{"formula": "2H-AlN", "case": "hafnium–hafnium complex (Hf_Al–Hf_Al), charge +1, spin 1/2, about Cs symmetry, nucleus: Al with 4 N at 1.88 to 1.89 Å, 3.19 Å from the atom with the most spin, mean of 2 alike", "xc": "r2SCAN on HSE06 geometries", "remark": "the isotropic part lacks core polarization", "²⁷Al Fermi contact coupling A_iso [MHz]": 14.8, "b(²⁷Al) = (A∥ − A_iso)/2 [MHz]": 0.86}
{"formula": "alpha-Al₂O₃", "sg": "R3̄c, no. 167", "case": "gallium–carbon complex (Ga_Al–C_Al), charge +2, spin 1/2, about C1 symmetry, nucleus: Al with 6 O at 1.86 to 2.02 Å, 2.02 Å from the atom with the most spin", "xc": "DD-PBE0 on HSE06 geometries", "remark": "the isotropic part lacks core polarization", "²⁷Al Fermi contact coupling A_iso [MHz]": -10.4, "b(²⁷Al) = (A∥ − A_iso)/2 [MHz]": 1.00}